{"formula": "Hf2NbTaTiC5", "sg": "Imm2", "xc": "GGA-PBE", "cell volume per atom [Å3/atom]": 11.5}
{"formula": "Na2CdSnTe4", "sg": "I-42m", "xc": "PET-OMAD-S (machine-learned potential)", "lowest optical phonon frequency at Γ (imaginary shown as negative) [cm-1]": 36.03}
{"formula": "(11-20) Sc2CO surface", "sg": "P-6m2", "case": "t_film = 7.5 Å", "xc": "MACE-MPA-0 (machine-learned potential)", "surface energy per unit area [J/m²]": 1.40}
{"formula": "YNi3Rh2", "sg": "P6/mmm", "xc": "SevenNet-l3i5 (machine-learned potential)", "remark": "doubtful: the cell and its end members may not have kept one structure", "mixing enthalpy with respect to P6/mmm YNi5 and P6/mmm YRh5 [meV/atom]": 35.97}
{"formula": "LiH", "sg": "R-3m", "case": "neutral Li vacancy, under -2.4% of biaxial strain in the (111) plane, 54-atom cell", "xc": "PBE+D3(BJ)", "computed maximum bandgap in the neighbourhood of the Fermi energy [eV]": 3.097, "computed gap between the highest occupied and lowest unoccupied levels [eV]": 0.000}
{"formula": "Sn7ZnO8", "sg": "Cm", "case": "isolated sheet, layer number N = 1", "xc": "HSE06@PBE", "computed min. direct gap [eV]": 3.552}
{"formula": "silicon dioxide (SiO2)", "sg": "C2221", "case": "neutral F interstitial (F_i), 36-atom cell, Si-rich growth conditions", "xc": "SevenNet-l3i5 (machine-learned potential)", "formation energy [eV]": -0.33}
{"formula": "HfSSe", "sg": "P2/m", "case": "isolated sheet, number of layers: 2", "xc": "PBE+D3(BJ)", "average nearest-neighbour interatomic distance [Å]": 2.586, "vertical height h between the lowest and highest atoms [Å]": 9.248, "average layer-to-layer distance [Å]": 5.987}
{"formula": "(010) MgZnO2 surface", "sg": "Pmc21", "case": "t_film = 22.4 Å", "xc": "r²SCAN", "conduction band minimum below the vacuum level [eV]": 3.04}
{"formula": "skippenite (Bi2Se2Te)", "case": "isolated sheet, number of layers: 2", "xc": "LDA", "electron band mass [m₀]": 0.08}
{"formula": "Ba3Al2Si2", "case": "thin (010)-oriented layer, thickness ≈ 10 Å", "xc": "GGA-PBE", "a-axis lattice constant [Å]": 4.306, "lattice constant b [Å]": 20.05, "average nearest-neighbour interatomic distance [Å]": 2.882, "vertical height h between the lowest and highest atoms [Å]": 8.371}
{"formula": "2H-molybdenum(IV) telluride", "case": "isolated sheet, number of layers: 3", "xc": "GLLB-SC", "computed energy gap [eV]": 1.37, "observed": "MoTe2 (P63/mmc): optical gap 1.1 eV (monolayer, direct)"}
{"formula": "LaCu3Pt2", "sg": "P6/mmm", "xc": "GGA-PBE", "remark": "doubtful: it includes the strain energy of another functional's geometry", "mixing enthalpy with respect to P6/mmm LaCu5 and P6/mmm LaPt5 [meV/atom]": -132.9}
{"formula": "GeSi3H", "case": "sheet, with Cl for the outermost H", "xc": "HSE06@PBE", "conduction band minimum below the vacuum level [eV]": 4.95}
{"formula": "ZrTi3O8", "sg": "C222", "case": "neutral missing O atom (v_O) (site 3 of 3), calculated in a cell of 36 atoms", "xc": "r²SCAN", "remark": "doubtful", "total spin moment per cell [Bohr magnetons]": 1.929}
{"formula": "(11-20) RbPb2AsBr2 surface", "sg": "P-6m2", "case": "t_film = 8.6 Å", "xc": "GGA-PBEsol", "conduction band minimum below the vacuum level [eV]": 3.31}
{"formula": "WMo3S2Te6", "sg": "Pm", "xc": "LDA", "computed energy gap [eV]": 0.57}
{"formula": "In5GaSe6", "case": "neutral Ga on the Se site (Ga_Se) (site 5 of 6) in a sheet, 36-atom cell, chemical potentials of the pure elements", "xc": "PET-OMat-S (machine-learned potential)", "formation energy [eV]": 2.79}
{"formula": "GeSiO4", "sg": "Cmmm", "xc": "LAK", "computed energy gap [eV]": 3.79}
{"formula": "Y2ScAlO6", "sg": "R3", "xc": "GGA-PBEsol", "directional harmonic mean hole mass ⟨1/m_h*⟩⁻¹ [m₀]": 1.757, "polycrystalline shear modulus in the Voigt-Reuss-Hill approximation [GPa]": 71.45, "polycrystalline Young's modulus (Hill) [GPa]": 188.0, "maximum phonon frequency at Γ (simulation cell) [cm-1]": 634.5, "mixing enthalpy with respect to R-3 YAlO3 and R-3 YScO3 [meV/atom]": 13.30, "ν_VRH": 0.316}
{"formula": "Ta3NbSe16I2", "sg": "F222", "xc": "GGA-PBE", "remark": "doubtful: it includes the strain energy of another functional's geometry", "mixing enthalpy with respect to I422 Ta2Se8I and I422 Nb2Se8I [meV/atom]": -0.849}
{"formula": "thallous iodide (TlI)", "sg": "Cmcm", "case": "isolated sheet, number of layers: 2", "xc": "rev-vdW-DF2", "average nearest-neighbour interatomic distance [Å]": 3.309, "vertical height h between the lowest and highest atoms [Å]": 10.08, "average layer-to-layer distance [Å]": 6.474}
{"formula": "(0001) WRh3 surface", "sg": "P63/mmc", "case": "t_film = 8.7 Å", "xc": "GGA-PBEsol", "surface energy per unit area [J/m²]": 2.77}
{"formula": "InAl2Sb3", "sg": "I-4m2", "case": "(100) surface, 4.4 Å film", "xc": "r2SCAN+D4", "valence band maximum below the vacuum level [eV]": 5.18}